We ran HSE06 ΔSCF on r2SCAN+rVV10 geometries on a C atom (bonded to 3 H and N; one of 10 alike) of intact adsorbed Ta(NMe2)5 on amorphous InGaZnO4 with 6.9 OH groups/nm² (coverage 0.86 per nm²) (remark: not checked against measurements; one small patch, and a learned potential made the glass; the surface is metastable, as it has a lower form; at best metastable, as a reacted form is lower) and found that its core-level C 1s binding-energy shift (relative to C bonded to 3 H and N in gaseous Ta(NMe2)5) is -0.95 eV.
We ran PBEsol on the band of the Hf-O stretch of O bonded to C and Hf (mixed with the torsion of NH2 bonded to Si; one mode per cell) at the reacting site after the step N-H* + Hf(MeCp)2Me(OMe) → N-Hf(MeCp)2(OMe)* + CH4 on β-phase Si3N4 (0001) surface with areal densities of 6.0 NH2/nm² and 6.0 NH/nm² (1.5 nm² cell) (remark: not checked against measurements; the product may have lower forms; less sure, as it couples to atoms that were held; rough, from few k-points) and found that its in-plane infrared intensity I_x + I_y per cell is 65 km/mol.
When MoHCp adsorbed on Mo(110) is calculated with RPBE//rev-vdW-DF2 (remark: the same calculation in rev-vdW-DF2 missed its lab check), the formation energy referenced to solid Mo and gas-phase CH4 and H2 is 5.80 eV.
We ran HSE06 ΔSCF on r2SCAN geometries on C on O's site in hexagonal La2O3 [P-3m1] (charge -2, on the O site with 6 La at 2.73 Å, atom: O with 4 La at 2.33 to 2.39 Å, 3.2 Å from the defect) (remark: such values missed their lab check) and found that its O 1s BE shift referenced to the same crystallographic site in the pristine host is -0.36 eV and its O 1s BE shift referenced to the mean over O sites in the pristine host is -0.23 eV.
When an In atom (neighbours O at 2.11, 2.13, 2.15, 2.21 and 2.30 Å; nearest metal Ga at 3.04 Å; 2.28 Å from the defect) at an O vacancy (charge +1; the missing O was bonded to 2 In and 2 Zn; nearest metals In at 2.1 Å, Zn at 2.2 Å, In at 2.3 Å, Zn at 2.5 Å and Zn at 3.5 Å) in non-crystalline In–Ga–Zn oxide with [In]:[Ga]:[Zn] = 2:1:1 is calculated with r²SCAN (remark: a learned potential made the glass; it may ionize in a larger cell; this form is never the stable one in HSE06), the local s spin magnetization inside the PAW sphere is 0.026 electrons, the p contribution to the atom's net spin in its projector augmented-wave (PAW) sphere is 0.014 electrons and the spin-up minus spin-down d occupation in the atom's PAW sphere is 0.005 electrons.
When the reaction Ni(cyclo[CCHCHCHCH])(Cp)* → Ni(Cp)* + cyclo[CCHCHCHCH]* on Al/Ni-terminated NiAl(110) is calculated with optB88-vdW//rev-vdW-DF2 (remark: this method puts whole depositions too far uphill), the reaction energy relative to isolated adsorbed species, without coadsorbate interactions is -0.18 eV.
We ran rev-vdW-DF2//r2SCAN+rVV10 on the reaction Hf* + H(Me2amd)(g) → Hf(Me2amd)* + H* (on O) (Me2amd = N,N'-dimethylacetamidinate) at a top Hf atom (originally bonded to 6 O) on bare m-HfO2(-111) surface (1.31 nm² cell) (remark: not checked against measurements) and found that its reaction energy of the ligand's uptake is -1.94 eV.
When an O atom (bonded to H and C, and to Ti of the surface) of intact adsorbed HCOOH on bare (001) surface of C54-TiSi2 (coverage 0.64 per nm²) is calculated with RPBE ΔSCF on r2SCAN+rVV10 geometries (remark: not checked against measurements; the thin slab distorts; the surface is metastable, as it has a lower form), the ΔBE(O 1s) vs. O bonded to H and C in HCOOH(g), bare-surface work function added is -3.13 eV.
We ran LDA on t-phase Hf0.5Zr0.5O2 (space group P42/nmc) with 6.25 cation% Ca and 6.25 cation% W (stress-free, one quasi-random Hf14Zr14Ca2W2O64 cell) (remark: not checked against measurements; the tetragonal cell is distorted, and is tetragonal only on average) and found that its calculated electronic band gap (counting any defect levels) is 2.7 eV.
When the reaction [C6H5S]* + HfCp(NMe2)3 → NMe2* + [C6H5S]Hf(C5H5)(NMe2)2 (HfCp(NMe2)3 = (cyclopentadienyl)tris(dimethylamido)hafnium) at a full inhibitor layer of benzenethiol (bound by PhSH → C6H5S* + ½ H2; 5.4 per nm²) on bare Cu(111) surface (1.48 nm² cell) is calculated with optB88-vdW//r2SCAN+rVV10 (remark: not checked against measurements; a surface atom is drawn up, over an unknown barrier), the final-state energy with products adsorbed, relative to reactants at infinite separation is -0.01 eV and the ΔE_rxn (separated reactants → separated products) is 1.88 eV.
When a single Cl-for-Mo substitution 4.6 Å deep in the Mo/Si-terminated (110) slab of tetragonal MoSi2 (Cl relaxes off the site) is calculated with rev-vdW-DF2, the height h of Cl above the top atoms of the bare surface is -4.03 Å, the off-center displacement of Cl is 0.92 Å, the r(Cl–nearest Si) is 2.33 Å, the r(Cl–nearest Mo) is 2.54 Å, the AIM atomic charge q_Cl is -0.88 e and the maximum atomic displacement d_max in the host is 0.49 Å.
When the gas-phase dissociative ionization e⁻ + SiCl3(OPh) → SiCl2(OPh) + Cl⁺ + 2 e⁻ is calculated with B2GP-PLYP-D3(BJ)//ωB97X-D3(BJ) (remark: not checked against measurements), the thermodynamic threshold (T = 0 K) is 17.64 eV.